DFT results

- HfZr [P-6m2]: PBE average volume per atom 22.9 Å^3/atom
- GaBSb$_{2}$ [R3m]: vdW-DF-C09 average volume per atom 23.5 Å^3/atom